{"compound": "FePtCu", "space_group": "Imm2", "system": "spins up-up-down", "method": "AM05", "net moment [μB per atom]": 0.35}